Calculated properties

Formula & Theory & Remark & Result \\
\hline
the reaction Ru(CH3C(CH)CHC(CH2)CH3)(EtCp)* → Ru(EtCp)* + CH3C(CH)CHC(CH2)CH3* on Ru(10-15) & harmonic transition-state theory on optB88-vdW//rev-vdW-DF2 & the same calculation in rev-vdW-DF2 missed its lab check on barriers; no saddle, as the path falls straight to the products & log₁₀ of the forward rate constant kf (s⁻¹) at 200 °C 0.8; log₁₀ of the forward rate constant kf (s⁻¹) at 300 °C 2.8; log₁₀ of the forward rate constant kf (s⁻¹) at 400 °C 4.3; log10 kb (s⁻¹ per site, unit coverages) at 300 °C -1.2 \\
reaction Mo((CH3)3CN)2Cl2* → Mo((CH3)3CN)2Cl* + Cl* on Mo(110) & harmonic transition-state theory on optB88-vdW//rev-vdW-DF2 & the same calculation in rev-vdW-DF2 missed its lab check on barriers; it probably has a faster way to split; an earlier saddle may be higher & log₁₀ of the forward rate constant kf (s⁻¹) at 200 °C 10.0; log₁₀ of the forward rate constant kf (s⁻¹) at 300 °C 10.3; log₁₀ of the forward rate constant kf (s⁻¹) at 400 °C 10.6; log10 kb (s⁻¹ per site, unit coverages) at 300 °C 9.2; log10 γ at 300 °C, γ = reaction probability per gas-surface collision 0.0 \\
surface reaction CHCHCHCO* + O* ⟶ CCHCHCO* + OH* on the Rh(111) slab & harmonic transition-state theory on optB88-vdW//rev-vdW-DF2 & the same calculation in rev-vdW-DF2 missed its lab check on barriers & log10 of the site-normalized forward rate constant in s⁻¹ at unit coverages, 200 °C 0.3; log10 of the site-normalized forward rate constant in s⁻¹ at unit coverages, 300 °C 2.6; log10 of the site-normalized forward rate constant in s⁻¹ at unit coverages, 400 °C 4.2; log10 kb (s⁻¹ per site, unit coverages) at 300 °C 2.3 \\